hexagonal GeSiO4 (P6_3mc) by GGA-PBE => formation energy per atom -2.1 eV per atom
orthorhombic WMo (Imma), uniaxial strain ε = +1.2% along [010] by EAM (force field) => mean atomic volume 16 Å^3/atom